When NbTi3Si2Ge2 (space group Pmmm) (+2.25% uniaxial strain along [010]) is calculated with DFT (PBEsol), the V/N is 15.4 A^3/atom.

We ran revPBE on Mg3Sn (space group Pm-3m) and found that its V/N is 23.1 A^3/atom.

When AlGaIn2Sb4 (space group P3m1, No. 156) is calculated with PET-OMAD-S (machine-learned potential), the V/N is 31.6 A^3/atom.

When InAl2P2As (space group Imm2) is calculated with DFT (PBEsol), the V/N is 22.7 A^3/atom.

When AsGa6Sb5 (space group Cm, No. 8) is calculated with DFT (PBEsol), the V/N is 27.5 A^3/atom.

We ran PET-OMAD-S+D3(BJ) (machine-learned potential) on GaIn3Se2Te2 (space group P3m1, No. 156) ((0001) biaxial strain, ε = +0.5%) and found that its V/N is 29.1 A^3/atom.

When KO4ScSi (space group P6_3, No. 173) is calculated with DFT (PBEsol), the V/N is 16.8 A^3/atom.

When MgCo6Ga6 (space group P6/mmm) is calculated with DFT (PBEsol), the V/N is 12.8 A^3/atom.

We ran RPBE on PbHCl (space group P63/mmc) and found that its V/N is 21.5 A^3/atom.

We ran DFT (PBEsol) on CdO10Sn4Zn (space group Amm2, No. 38) ((010) biaxial strain, ε = -1%) and found that its V/N is 13.5 A^3/atom.

When AgCuPd2 (space group Fm-3m, No. 225) is calculated with DFT (PBE), the V/N is 15.3 A^3/atom.

When Mo2W3 (space group C2/m, No. 12) ((001) biaxial strain, ε = -1.6%) is calculated with EAM (force field), the V/N is 15.6 A^3/atom.